Within r2SCAN, rocksalt SnP in Fm$\bar{3}$m, #225 is found to have an enthalpy of formation of 0.00 eV/atom. Within r2SCAN, Sc3NbP2 in Pmc21 is found to have an enthalpy of formation of -1.10 eV/atom. tetragonal TiVFe$_{6}$ in P4/mmm, #123 was studied in r2SCAN, where its enthalpy of formation equals -0.12 eV/atom. NdCuOTe in P4/nmm was studied in r2SCAN+rVV10, where its enthalpy of formation equals -2.02 eV/atom.